Within optB88-vdW, HfZrCN (R3m) is found to have a mean density of states in a window of roughly ±0.4 eV centred on EF of 0.238 states/eV per atom. Within PBE, CuOsO3 (R-3c) is found to have a mean density of states in a window of roughly ±0.4 eV centred on EF of 0.718 states/eV per atom.